Computed values

DFT (r2SCAN) gives Ti-site La in rhombohedral TiBaO3 (R3m, rhombohedral) a nearest-neighbor La-O distance (charge state 0) of 2.26 Å, a displacement of La from the lattice site in charge state 0 of 0.08 Å, a nearest-neighbor La-O distance (charge state -1) of 2.25 Å and a displacement of La from the lattice site in charge state -1 of 0.10 Å.
harmonic transition-state theory on RPBE//rev-vdW-DF2 gives the reaction BH3* + Cl* → BH2* + HCl* on Mo(321) (remark: the barrier may be too low, as DFT didn't follow the whole path) a log10 k_fwd (s⁻¹ per site, unit coverages) at 200 °C of -14.1, a log10 k_fwd (s⁻¹ per site, unit coverages) at 300 °C of -9.0, a log10 k_fwd (s⁻¹ per site, unit coverages) at 400 °C of -5.4 and a lg(k_rev/s⁻¹) at 300 °C, site-normalised, unit coverages of 8.2.
DFT-PBEsol gives Ba-alloyed SrTiO3 perovskite with 3 Ba on the Sr sublattice per 4 formula units (lowest arrangement found, (111) film at +2% biaxial strain, space group Pm, pseudocubic axes a ≤ b ≤ c) (remark: not checked against measurements; for one orientation of the dopants; omits the quantum motion that keeps real SrTiO3 non-polar; includes local shifts around the defects) a mean Ti polar displacement along the a axis of 0.123 Å, an average Ti polar off-centering along b of 0.123 Å and an average polar displacement of Ti along c of 0.123 Å.
optB88-vdW//r2SCAN+rVV10 gives the reaction O-H* + Ru(dmbd)(CO)3 → O-Ru(CO)3(dmbd·H)* (Ru(dmbd)(CO)3 = tricarbonyl(2,3-dimethylbutadiene)ruthenium) on SiOCH, modeled as methylated amorphous SiO2 with 2.8 Si-CH3 and 1.4 OH per nm² (1.45 nm² cell) (remark: not checked against measurements; one patch of a glass that a learned potential made; the slab may have a lower form) an energy of the adsorbed products relative to the separated reactants of -0.91 eV.
ωB97M-V//PBE0-D3(BJ) predicts that gaseous PF4 has a ground-state multiplicity of 2.
B2GP-PLYP-D3(BJ)//ωB97X-D3(BJ) predicts that the gas-phase dissociation Ga(allyl)2 → Ga(allyl) + allyl (remark: not checked against measurements) has an energy required to break the bond at T = 0 K of 0.64 eV.
r2SCAN+rVV10 gives a 3-atom Ru cluster on Ru(0001) (lowest flat-lying form) a shortest Ru-Ru distance in the cluster of 2.48 Å, a shortest bond length to surface Ru of 2.46 Å, a cluster net charge from Bader analysis of -0.04 e, a net Hirshfeld spin moment of the cluster of 0.0 μB and an adhesion energy of the cluster to the support, without cluster relaxation energy (positive = attractive) of 10.47 eV.
rev-vdW-DF2 predicts that near-surface C diffusion into the Si-terminated C54-TiSi2(111) slab (axes a < b < c, 1.5 C atoms/nm², from its most stable site on the surface to that up to 2.15 Å deep) (remark: not checked against measurements; the clean surface is partly reconstructed; a host atom moved far off its site) has an overall energy barrier without zero-point correction of 1.39 eV, a change in the energy barrier on including zero-point energy of -0.03 eV and a kinetic prefactor (300 °C) of 9.4e+12 s⁻¹.
DFT-PBEsol predicts that interstitial vanadium (V, which isn't a vacancy) in monoclinic HfO2 (P21/c) (in the lowest form on its migration path) (remark: a rival form or path lies close; not checked against measurements) has a relaxation volume ΔV_rel of the +2 charge state, Fermi energy at the valence band edge of 5.9 Å³ and a defect relaxation volume in charge state +2 at E_F = E_CBM of 8.9 Å³.
rev-vdW-DF2 gives the band of the symmetric N-C stretch of CH3 bonded to N (mixed with the rock of CH3 bonded to N; 3 modes per cell) at the reacting site after the step N-H* + Hf(NMe2)4 → N-Hf(NMe2)3* + HNMe2 on AlN(10-10), with one NH2 on each top Al and one H on each top N (0.9 nm² cell) (remark: the product may have lower forms) an intensity-weighted mean harmonic frequency of 944 1/cm.
ωB97M-V without VV10//ωB97X-D3(BJ) gives gaseous PtF2 (name: platinum difluoride) (remark: not checked against measurements) an isotropic static electronic polarizability of 5.11 Å³.
LC-ωPBE-D3(BJ)/SMD//B3LYP-D4 gives Si–Si bond breaking by F⁻ attack on Si(SiH3)3-SiH3 in water (cluster model for Si) (3 further explicit waters, etchant at 1 mol/L, direct path with no adduct) (remark: this method missed its lab check) a Gibbs free energy barrier at 25 °C (largest rise from the reactants or any preceding minimum) of 153.9 kJ mol⁻¹ and a common logarithm of the transition-state theory (TST) rate per bond per second in 1 molar etchant at 25 °C of -14.2.